First-principles data

Zn2SnO4 [R-3], (3-1-21) surface / r²SCAN+rVV10 (remark: a learned potential puts a cut that couldn't be used 0.08 J/m² lower) / EA (semi-local DFT): 4.72 eV / ionization potential (semilocal DFT): 6.42 eV; vs experiment: Zn2SnO4 (Fd-3m): electron affinity 4.1 eV, ionisation energy 7.94 eV